Computed values

compound  space group  system  functional  remark  result
MgH₄C₄O₆(111) surface  C2/c  outermost layer a half-occupied layer of H, subsurface O, from the bulk band edges  HSE06  -  electron affinity 2.4 eV
KNa2O(OH)  I4mm  -  r2SCAN with HSE06 band edges  only lower bounds  p type limit above valence band 0.52 eV; n type limit below conduction band 0.72 eV
Sr₂Ca₂P₂O  I4/mmm  -  r²SCAN  -  computed band gap 1.5 eV
Cu₂HfTe₂Se  C2/m  Fe at the Hf position, under the most favorable growth conditions for the defect  r2SCAN with HSE06 band edges  further charges may be stable  formation energy with Fermi level in mid gap 0.64 eV
2H-silver nickel oxide(101̄1) surface  P6₃/mmc  outermost layer O, subsurface Ag (out of AgO), Ni, O (out of AgO) and O  r²SCAN  -  work function 5.6 eV
Sr₃ZnCoO₆(100) surface  C2/c  outermost layer O, subsurface SrZn, from the bulk band edges  r2SCAN+U  -  ionization potential 5.3 eV
barium diselenide  C2/c  Se-site vacancy  HSE06  -  transition level above valence band (0/-2) 1.36 eV; transition level below conduction band (0/-2) 0.28 eV
3R beta-cuprous thiocyanate  R3m  Mg at the Cu position, reservoirs: phases into which the host would decompose  r2SCAN with HSE06 band edges  further charges may be stable  formation energy with Fermi level in mid gap 1.37 eV
ternary skutterudite Rh2Ge3Se3  R-3  (01-12) surface, ending in half a plane of Rh4Ge2Se2 over 2 Se, from the bulk band edges  r²SCAN  -  ionization potential 4.6 eV
Fe₂GeO₅(011) surface  P1̄  outermost layer O, subsurface O and Fe  r2SCAN+U  -  surface energy 1.3 J/m²
MgCdTe2  R3m  Cd on Mg's site, in the growth that favours it most  r2SCAN+rVV10 with HSE06 band edges  -  formation energy with Fermi level in mid gap -0.01 eV
CaAcAgTe₃  P2₁/m  Ac-site vacancy  r2SCAN+rVV10 with HSE06 band edges  further charges may be stable  zero phonon line (hole capture at charge 0) 0.76 eV; relaxation energy (hole capture at charge 0) 0.37 eV; mean phonon energy (hole capture at charge 0) 11 meV; lower bound on the Huang Rhys factor (hole capture at charge 0) 34.8; classical barrier to nonradiative capture (hole capture at charge 0) 0.10 eV; emission peak if radiative (hole capture at charge 0) 0.39 eV
beta-trisilicon tetranitride  P6₃/m  Ge at the Si position next to B at the Si position  PBE0  -  binding energy (positive if they attract) (B_Si(0) + Ge_Si(0) → B_Si–Ge_Si(0)) 0.16 eV; binding energy (positive if they attract) (B_Si(-1) + Ge_Si(0) → B_Si–Ge_Si(-1)) 0.12 eV
Zn₂TeSe  R3m  Te-on-Zn antisite, at (0, 0, 0), Wyckoff 3a  r2SCAN+rVV10 with HSE06 band edges  -  emission width at 300 K (electron capture at charge +1) 0.33 eV
kyawthuite (bismuth antimonate)  -  interstitial O, under the most favorable growth conditions for the defect  r2SCAN with HSE06 band edges  -  formation energy with Fermi level in mid gap 3.52 eV
Tb₂Au₂In  P4/mbm  neutral Tb-site vacancy, Tb-rich  r²SCAN  -  unrelaxed formation energy 3.31 eV
NiPt₅(100) surface  P4/mmm  outermost layer a half-occupied layer of Pt, subsurface NiPt₂  r²SCAN  -  surface energy 2.0 J/m²
Ca₂Pd₂Ag(011) surface  Immm  outermost layer a half-occupied layer of Ag, subsurface Pd  r²SCAN  -  work function 3.6 eV
BiTa₇O₁₉  P6̄c2  self-localized hole  r²SCAN  -  trapping energy 0.62 eV; level above valence band 1.83 eV; distortion energy 1.21 eV; hopping barrier 0.35 eV
diyttrium trisulfate(101̄4) surface  R3̄c  outermost layer YO₂, subsurface O, from the bulk band edges  HSE06  -  electron affinity 0.7 eV
Ag₂CdSiTe₂Se₂  C2  Li at the Cd position  r2SCAN+rVV10 with HSE06 band edges  -  transition level above valence band (0/-1) 0.07 eV; transition level below conduction band (0/-1) 1.26 eV
ilmenite-type calcium metastannate  -  O-site vacancy  r2SCAN with HSE06 band edges  further charges may be stable  unpaired electrons (charge +2) 0.00; unpaired electrons (charge +1) 1; unpaired electrons (charge 0) 0.00
ε-diiron nitride(112̄1) surface  -  outermost layer a half-occupied layer of N, subsurface 3 Fe  r²SCAN  -  work function 4.5 eV
clinoenstatite-type magnesium metagermanate  -  Ge-site vacancy  r2SCAN with HSE06 band edges  further charges may be stable  transition level above valence band (+2/+1) 0.59 eV; transition level below conduction band (+2/+1) 4.00 eV; transition level above valence band (+1/0) 1.11 eV; transition level below conduction band (+1/0) 3.48 eV; transition level above valence band (0/-1) 2.63 eV; transition level below conduction band (0/-1) 1.96 eV
α-aluminum(III) oxide  -  N at the O position next to N at the O position  HSE06  N_O–N_O(+4) may not be converged; the host may rearrange around N_O–N_O(+4)  binding energy (positive if they attract) (N_O(+2) + N_O(+2) → N_O–N_O(+4)) 2.26 eV
HgIn₄P₄S  R3m  P-on-S antisite  HSE06  -  transition level above valence band (+1/-1) 0.26 eV; transition level below conduction band (+1/-1) 0.91 eV
AlPSe₃S  P1  -  r2SCAN+rVV10  -  volume 25 Å³ per atom
2H-tungsten(IV) sulfide  -  H at an interstitial site next to a S-site vacancy  HSE06  -  transition level above valence band (+1/0) 0.26 eV; transition level below conduction band (+1/0) 1.24 eV; transition level above valence band (0/-1) 0.93 eV; transition level below conduction band (0/-1) 0.57 eV
trimanganese silicide(010) surface  Pmmn  outermost layer MnSi, subsurface 2 Mn  r²SCAN  -  work function 4.0 eV
fcc Ca  Fm-3m  (100) surface, ending in Ca over Ca  r²SCAN  -  outer atoms move out from slab middle (Ca) -0.07 Å
CuPdSbS3  P212121  Te on Sb's site  r2SCAN with HSE06 band edges  -  transition level above valence band (+1/0) 0.89 eV; transition level below conduction band (+1/0) 0.45 eV; transition level above valence band (0/-1) 0.98 eV; transition level below conduction band (0/-1) 0.37 eV
CeRh3B  Pm-3m  (111) surface, ending in half a plane of B over CeRh3  r²SCAN  -  tensile surface stress averaged over directions 2.1 N/m